Simulation summary

La$_2$MgAu$_3$Sn$_4$ (space group P$\bar{4}$m2, #115)
functional: r2SCAN
EFG V$_{zz}$ (La): 6.16 ×10²¹ V/m²
asymmetry parameter of the electric field gradient at La: 0.34
magnitude of e²qQ/h at the La site: 30.7 MHz
highest La NQR frequency: 6.49 MHz
EFG V$_{zz}$ (Mg): -1.19 ×10²¹ V/m²
asymmetry parameter of the electric field gradient at Mg: 0.00

SrFe2(PO4)2·2H2O (space group C2/m)
functional: r2SCAN+U
EFG V$_{zz}$ (Sr): -4.40 ×10²¹ V/m²
asymmetry parameter of the electric field gradient at Sr: 0.56
magnitude of e²qQ/h at the Sr site: 32.5 MHz
highest Sr NQR frequency: 5.28 MHz
EFG V$_{zz}$ (Fe): 16.3 ×10²¹ V/m²
asymmetry parameter of the electric field gradient at Fe: 0.31

CsYMgI$_6$ (space group P312, #149)
functional: r2SCAN+rVV10
EFG V$_{zz}$ (Cs): -4.42 ×10²¹ V/m²
asymmetry parameter of the electric field gradient at Cs: 0.00
magnitude of e²qQ/h at the Cs site: 0.367 MHz
highest Cs NQR frequency: 0.079 MHz
EFG V$_{zz}$ (Y): 0.139 ×10²¹ V/m²
asymmetry parameter of the electric field gradient at Y: 0.00

NbVAs (space group Pnma, #62)
functional: r2SCAN
EFG V$_{zz}$ (Nb): -2.93 ×10²¹ V/m²
asymmetry parameter of the electric field gradient at Nb: 0.66
magnitude of e²qQ/h at the Nb site: 22.7 MHz
highest Nb NQR frequency: 3.65 MHz
EFG V$_{zz}$ (V): -2.50 ×10²¹ V/m²
asymmetry parameter of the electric field gradient at V: 0.67

PaOSeI (space group R3m, #160)
functional: r2SCAN+rVV10
EFG V$_{zz}$ (Pa): 60.1 ×10²¹ V/m²
asymmetry parameter of the electric field gradient at Pa: 0.00
EFG V$_{zz}$ (O): -2.73 ×10²¹ V/m²
asymmetry parameter of the electric field gradient at O: 0.00
magnitude of e²qQ/h at the O site: 1.69 MHz
highest O NQR frequency: 0.507 MHz

Na$_2$Au$_2$Si (space group C2/c, #15)
functional: r2SCAN
EFG V$_{zz}$ (Na): 1.06 ×10²¹ V/m²
asymmetry parameter of the electric field gradient at Na: 0.94
magnitude of e²qQ/h at the Na site: 2.66 MHz
highest Na NQR frequency: 1.52 MHz
EFG V$_{zz}$ (Si): -0.91 ×10²¹ V/m²
asymmetry parameter of the electric field gradient at Si: 0.79

ZrSnSe$_3$ (space group C2/m, #12)
functional: r2SCAN+rVV10
EFG V$_{zz}$ (Zr): 3.11 ×10²¹ V/m²
asymmetry parameter of the electric field gradient at Zr: 0.16
magnitude of e²qQ/h at the Zr site: 13.3 MHz
highest Zr NQR frequency: 3.95 MHz
EFG V$_{zz}$ (Sn): -13.2 ×10²¹ V/m²
asymmetry parameter of the electric field gradient at Sn: 0.36

In$_5$S$_5$Br (space group Pmn2$_1$, #31)
functional: r2SCAN
EFG V$_{zz}$ (Br): -10.9 ×10²¹ V/m²
asymmetry parameter of the electric field gradient at Br: 0.13
magnitude of e²qQ/h at the Br site: 81.2 MHz
highest Br NQR frequency: 40.7 MHz

ScCr$_2$B$_6$ (space group Immm, #71)
functional: r2SCAN
EFG V$_{zz}$ (Sc): -1.89 ×10²¹ V/m²
asymmetry parameter of the electric field gradient at Sc: 0.22
magnitude of e²qQ/h at the Sc site: 10.1 MHz
highest Sc NQR frequency: 2.15 MHz
EFG V$_{zz}$ (Cr): 4.46 ×10²¹ V/m²
asymmetry parameter of the electric field gradient at Cr: 0.34

Ba$_6$MgAg$_5$ (space group Cmmm, #65)
functional: r2SCAN
EFG V$_{zz}$ (Mg): 0.31 ×10²¹ V/m²
asymmetry parameter of the electric field gradient at Mg: 0.96
magnitude of e²qQ/h at the Mg site: 1.51 MHz
highest Mg NQR frequency: 0.401 MHz

ZrMn$_2$Ga$_5$ (space group I4/mmm, #139)
functional: r2SCAN
EFG V$_{zz}$ (Zr): 0.51 ×10²¹ V/m²
asymmetry parameter of the electric field gradient at Zr: 0.00
magnitude of e²qQ/h at the Zr site: 2.15 MHz
highest Zr NQR frequency: 0.646 MHz
EFG V$_{zz}$ (Mn): 3.98 ×10²¹ V/m²
asymmetry parameter of the electric field gradient at Mn: 0.00

Rb2SnSb (space group Pbcm)
functional: r2SCAN+rVV10
EFG V$_{zz}$ (Sn): 11.2 ×10²¹ V/m²
asymmetry parameter of the electric field gradient at Sn: 0.69
EFG V$_{zz}$ (Sb): -29.8 ×10²¹ V/m²
asymmetry parameter of the electric field gradient at Sb: 0.26
magnitude of e²qQ/h at the Sb site: 391 MHz
highest Sb NQR frequency: 116 MHz